1. BaMn(PO4)ClF (P21/c): r2SCAN+U number of electrons in occupied 2p states per O atom 5.1, occupied O 2p band center relative to the valence band maximum -3.57 eV, number of electrons in occupied 3p states per Cl atom 5.7, occupied Cl 3p band center relative to the valence band maximum -1.38 eV, number of electrons in occupied 2p states per F atom 5.8, occupied F 2p band center relative to the valence band maximum -2.82 eV
2. Nb5Ru (Cmmm): r²SCAN C11 290 GPa, C12 132 GPa, C13 189 GPa, C22 328 GPa, C23 133 GPa, C33 299 GPa
3. Rb3CaPb2Cl9 (P-3m1, #164): r2SCAN+rVV10 formation energy from the elements -2.0 eV/atom
4. Fe6Si5 (C2/m, #12): r²SCAN mean atoms-in-molecules (AIM) basin volume for Fe 10.8 Å3, mean atoms-in-molecules (AIM) basin volume for Si 12.7 Å3
5. Ba2Pt9Ga16 (Immm): r²SCAN formation energy from the elements -0.7 eV/atom
6. MgCo2SbO6 (R3, #146): r2SCAN+U d_NN(Co–O) 1.94 Å, d_NN(Sb–O) 1.98 Å, d_NN(Mg–O) 2.03 Å
7. CaAuZn5 (Pnma, #62): r²SCAN N(E_F) with SOC 0.16 per eV per atom
8. CH6BeBr3P (Pc, #7): r2SCAN+rVV10 d_NN(C–H) 1.09 Å, d_NN(P–H) 1.39 Å, d_NN(Be–Br) 2.13 Å
9. Ca2Mg3Pt2Sn (Cm): r²SCAN d_NN(Mg–Pt) 2.73 Å, d_NN(Pt–Sn) 2.78 Å, d_NN(Ca–Pt) 2.95 Å
10. Na3GdMn3O3(AsO4)3 (P6_3/m, #176): r2SCAN+U shifted to the HSE06 gap ordinary refractive index at 589 nm 1.85, n_c(589 nm) 1.96
11. Y8GeBi3Te4 (R-3m): r2SCAN+rVV10 density of states at the Fermi energy 0.37 per eV per atom
12. Zn2InCr3S8 (R-3m, #166): r²SCAN mean Cr spin moment together with the spin it induces in its surroundings 3 Bohr magnetons
13. La4As3S (Cmmm, #65): r2SCAN+rVV10 optical absorption per unit volume of a small spherical particle in water between 400 and 700 nm 9.9 μm²/μm³, optical absorption per unit volume of a small spherical particle in water between 700 and 1350 nm 7.4 μm²/μm³
14. KCoCrSe3 (P2_1/m, #11): r²SCAN number of electrons in occupied 4p states per Se atom 4.8, occupied Se 4p band center relative to the valence band maximum -2.96 eV
15. Pd6Ag2BP (R-3, #148): r²SCAN Pd 4d projected DOS at the Fermi level (states/eV per Pd atom) 0.19, Ag 4d projected DOS at the Fermi level (states/eV per Ag atom) 0.033, B 2p projected DOS at the Fermi level (states/eV per B atom) 0.21, P 3p projected DOS at the Fermi level (states/eV per P atom) 0.35
16. Zr6AuSn (Pm-3, #200): r²SCAN smallest zirconium–zirconium separation d_min 2.72 Å, d_NN(Zr–Au) 3.10 Å, d_NN(Zr–Sn) 3.12 Å
17. CsPdH (Cmcm, #63): r2SCAN+rVV10 dE_g/dP 103 meV/GPa, calculated hydrostatic deformation potential of the gap (dE_g/dlnV) -2.00 eV, calculated volume deformation potential of the minimum direct band gap -2.00 eV, B 19.4 GPa
18. KLi(NH2)2 (Pnma, #62): r2SCAN+rVV10 incompressibility 27 GPa
19. Mg2CoZn (Imm2, #44): r²SCAN V/N 16 Å^3/atom
20. Y2HfS5 (Pnma, #62): r²SCAN zz component of the Y electric-field-gradient tensor in its principal axis system 3.63 ×10²¹ V/m², yttrium electric field gradient (EFG) asymmetry parameter 0.75, zz component of the Hf electric-field-gradient tensor in its principal axis system -10.8 ×10²¹ V/m², hafnium electric field gradient (EFG) asymmetry parameter 0.76, size of the Hf NMR quadrupolar coupling C_Q 876 MHz, highest Hf NQR frequency 176 MHz
21. Ca2Pd3Sn4 (Cmce, #64): r²SCAN N(E_F) with SOC 0.40 per eV per atom
22. NbV5Mo4 (P4/mmm, #123): r²SCAN formation energy from the elements -0.1 eV/atom
23. BaAl4Te7 (Pmn2_1, #31): r2SCAN+rVV10 electron effective mass 0.41 mₑ
24. Al3CrO6 (R3, #146): r2SCAN+U d_NN(Al–O) 1.84 Å, d_NN(Cr–O) 1.96 Å